* Ni2In-type rubidium sulfide: r2SCAN+rVV10 compression modulus 22 GPa
* CoFeY (space group No. 74): DFT-PBEsol magnetization M 0.9 μB per atom